crystal, symmetry, system, theory, volume per atom [Å3/atom]
ordered Ga₀.₅Al₀.₃₇₅In₀.₁₂₅As₀.₇₅P₀.₂₅, #8, -, r2SCAN, 22.8
Ti-Rh-Pt-Cu compound TiRhPtCu, #47, P = 6 GPa, HISS, 13.3
Y-Hf-Au compound Y₄HfAu₅, #123, -, PBEsol, 21.6
Y4PSe2O, P2/m, -, TPSS, 21.1